Computed values

When the Nb_Zr–Sr_Zr pair in m-zirconium(IV) oxide (charge -2, spin 1/2, about C1 symmetry, nucleus: Zr with 7 O at 1.99 to 2.31 Å, 3.92 Å from the atom with the most spin) is calculated with HSE06 (remark: not checked against measurements), the CQ(⁹¹Zr) is -34.8 MHz and the asymmetry of the EFG tensor is 0.41.